Simulation summary

L10 titanium aluminide, substitutional Si impurity at the Ti site (Si_Ti), substituted fraction x = 1/16 by r2SCAN meta-GGA -> a-axis length 2.791 Å, unit-cell edge length c 4.094 Å, mean distance between the dopant and its 12 nearest neighbours 2.786 Å, relative variation of the volume per atom -0.673 %
brannerite UTi2O6, (110) surface, 3.4 Å thin film by SevenNet-l3i5 (machine-learned potential) -> surface energy γ 0.63 J/m²
scheelite-type lithium scandium tetrafluoride, substitutional O impurity at the F site (O_F), substituted fraction x = 1/16 by HSE06 hybrid DFT (remark: doubtful) -> calculated width of the largest electronic gap close to EF 4.129 eV
monoclinic ordered Sc0.2Al0.8N [#8], substitutional O impurity at the N site (O_N) (site 4 of 5), substituted fraction x = 1/15 by r2SCAN meta-GGA -> M_tot per cell 1 μ_B, largest atomic spin magnetic moment 0.128 μ_B